When a neutral Ge-on-Tl antisite in Tl2MnGeCl6 [R-3] (30-atom cell) is calculated with r²SCAN+rVV10 (remark: not the ground state), the net spin moment of the cell is 16 μB and the largest spin moment on one atom is 4.517 μB.
When a neutral Al vacancy in MgAl2GeN4 [I-42m] (40-atom cell) is calculated with BLYP+D3(BJ), the net spin moment of the cell is 3 μB and the largest spin moment on one atom is 0.627 μB.